Computed values

Formula & Space group & Case & Method & Carbon-13 contact hyperfine coupling [MHz] & Dipolar part of the ¹³C hyperfine interaction, (A∥ − A_iso)/2 [MHz] & Integrated spin magnetization in the atom's Voronoi volume [electrons] \\
\hline
3C-SiC & - & Zn_Si, 3C polytype, charge -1, spin 1/2, about C3v symmetry, nucleus: C with 3 Si at 1.86 Å and 1 Zn at 2.19 Å, with the most spin & DD-PBE0 on HSE06 geometries & 47.6 & 44.9 & 0.473 \\
C & Fd-3m & Na on C's site, charge -1, spin 1, about C2v symmetry, nucleus: C with 3 C at 1.47 Å and 1 Na at 1.93 Å, 3.09 Å from the atom with the most spin, mean of 2 alike & DD-PBE0 on HSE06 geometries & 11.9 & 8.14 & 0.131 \\